DFT results

| formula | system | functional | remark | mean energy of the second-lowest majority-spin W d level in the conduction band (above the valence band edge) [eV] | bottom of the second-lowest majority-spin W d level in the conduction band (above the valence band edge) [eV] | top of the second-lowest majority-spin W d level in the conduction band (above the valence band edge) [eV] | filling of the second-lowest majority-spin W d level in the conduction band [%] | share on W of the second-lowest majority-spin W d level in the conduction band [%] |
|---|---|---|---|---|---|---|---|---|
| InGaZnO<sub>4</sub>:W (R3m, 25% substitution on the Zn site, [W] = 3.1×10²¹ cm⁻³) | ordered uncharged dopants of point symmetry m, crystal with separate gallium and zinc layers, r2SCAN-optimized lattice of the undoped material, spin-orbit effects ignored | TASK on r²SCAN geometries | not checked against measurements; another form is close in energy, and other methods may prefer it; its carriers are neither clearly free nor bound; the valence band edge is ill-defined | 4.26 | 3.75 | 4.54 | 42 | 55 |